crystal; space group; case; functional; energy relative to the unstrained structure [meV atom⁻¹]; uniaxial stress (tension positive) [GPa]
SnGe3 (tin germanide); P3m1, trigonal; under uniaxial strain of +1% in the [0001] direction, other dimensions fixed; MACE-MPA-0 (machine-learned potential); 1.014; 1.216